SnTaNbO$_6$ (space group Cm, no. 8), (001) biaxial strain, ε = -0.5% | DFT-PBEsol | energy relative to the unstrained cell: 0.458 meV/atom | mean in-plane stress, positive in tension: -1.021 GPa
ordered Ge$_{0.125}$Si$_{0.875}$ (space group P-4m2, no. 115), uniaxial strain ∥ [001]: -3% | DFT-PBEsol | energy relative to the unstrained cell: 6.563 meV/atom | uniaxial stress, positive in tension: -3.272 GPa
rock-salt InN (space group Fm-3m), -2.4% biaxial strain in the (110) plane | SOGGA | energy relative to the unstrained cell: 17.82 meV/atom | mean in-plane stress, positive in tension: -9.596 GPa
CsKBe$_2$Br$_6$ (space group Cm, no. 8), (100) biaxial strain, ε = +1.5% | SevenNet-l3i5 (machine-learned potential) | energy relative to the unstrained cell: 1.030 meV/atom | mean in-plane stress, positive in tension: 0.301 GPa
rock-salt CaSe (space group Fm-3m), +1.5% uniaxial strain along [111], other dimensions held | optB88-vdW | energy relative to the unstrained cell: 1.637 meV/atom | uniaxial stress, positive in tension: 1.302 GPa
K4ZnSb2 (space group R-3m), +2% biaxial strain in the (10-10) plane, other dimensions held | DFT-PBEsol | energy relative to the unstrained cell: 3.486 meV/atom | mean in-plane stress, positive in tension: 0.640 GPa
CdAlSbSe (space group R3m, no. 160), (0001) in-plane biaxial strain of -3%, no out-of-plane cell relaxation | DFT-PBEsol | energy relative to the unstrained cell: 20.91 meV/atom | mean in-plane stress, positive in tension: -4.176 GPa
BeSe (space group P4/nmm), +1% uniaxial strain along [100], other dimensions held | rVV10 | energy relative to the unstrained cell: 0.668 meV/atom | uniaxial stress, positive in tension: 1.179 GPa
thallium(I) hexafluorophosphate (space group R-3m, no. 166), (0001) biaxial strain, ε = +1.6% | DFT (LDA) | energy relative to the unstrained cell: 1.146 meV/atom | mean in-plane stress, positive in tension: 0.981 GPa
Pb$_2$AlNbO$_6$ (space group Fm-3m, no. 225), applied [001]–[110] shear of +1.2% | DFT-r2SCAN | energy relative to the unstrained cell: 0.625 meV/atom | shear stress: 1.383 GPa
AlGa$_3$P$_2$Sb$_2$ (space group C2, no. 5), (100) biaxial strain, ε = -2% | DFT-r2SCAN | energy relative to the unstrained cell: 7.241 meV/atom | mean in-plane stress, positive in tension: -2.454 GPa
SrCu$_2$O$_2$ (space group I4$_1$/amd, no. 141), uniaxial strain ∥ [001]: +2% | PBEsol+D3 | energy relative to the unstrained cell: 3.118 meV/atom | uniaxial stress, positive in tension: 3.172 GPa
Ag2HgGeTe4 (space group I-42m), +1.5% biaxial strain in the (100) plane | optPBE-vdW | energy relative to the unstrained cell: 1.495 meV/atom | mean in-plane stress, positive in tension: 0.483 GPa
Bi2O2Se (space group I4/mmm), +1.5% shear strain between [001] and [110] | PET-MAD-S 1.6 (machine-learned potential) | energy relative to the unstrained cell: 0.181 meV/atom | shear stress: 0.202 GPa
Li2PtO3 (space group C2/m), +2.25% uniaxial strain along [100] | PET-OMAD-S (machine-learned potential) | energy relative to the unstrained cell: 2.034 meV/atom | uniaxial stress, positive in tension: 3.216 GPa
Ga$_2$NP (space group R3m, no. 160), uniaxial strain ∥ [1-100]: +2% | PET-MAD-S 1.6 (machine-learned potential) | energy relative to the unstrained cell: 3.089 meV/atom | uniaxial stress, positive in tension: 3.098 GPa
ordered Zn$_{0.5}$Hg$_{0.5}$Se (space group Cm, no. 8), uniaxial strain ∥ [001]: +2% | MACE-MPA-0 (machine-learned potential) | energy relative to the unstrained cell: 1.597 meV/atom | uniaxial stress, positive in tension: 0.955 GPa
D019 WCo3 (space group P63/mmc), -3% biaxial strain in the (0001) plane | HSEsol (remark: doubtful) | energy relative to the unstrained cell: 48.48 meV/atom | mean in-plane stress, positive in tension: -24.88 GPa
alpha-calcium fluoride, (110) biaxial strain, ε = +3% | r²SCAN+D3(BJ) | energy relative to the unstrained cell: 10.98 meV/atom | mean in-plane stress, positive in tension: 4.247 GPa
SnGeSiO$_6$ (space group P312, no. 149), (0001) biaxial strain, ε = -4.5% | SevenNet-l3i5 (machine-learned potential) | energy relative to the unstrained cell: 58.64 meV/atom | mean in-plane stress, positive in tension: -22.29 GPa
β-cristobalite silicon dioxide (space group I-42d, no. 122), (001) in-plane biaxial strain of +1.6%, no out-of-plane cell relaxation | DFT-PBEsol | energy relative to the unstrained cell: 0.894 meV/atom | mean in-plane stress, positive in tension: 0.735 GPa
Al$_4$P$_2$AsSb (space group Amm2, no. 38), (001) biaxial strain, ε = -0.75% | N12 | energy relative to the unstrained cell: 1.334 meV/atom | mean in-plane stress, positive in tension: -0.922 GPa
ilmenite-type ZnGeO3 (space group R-3), -1.5% biaxial strain in the (11-20) plane | DFT-PBEsol | energy relative to the unstrained cell: 4.553 meV/atom | mean in-plane stress, positive in tension: -5.017 GPa
CdZn$_2$SSe$_2$ (space group Cm, no. 8), uniaxial strain ∥ [100]: +1% | DFT-PBEsol | energy relative to the unstrained cell: 0.599 meV/atom | uniaxial stress, positive in tension: 0.839 GPa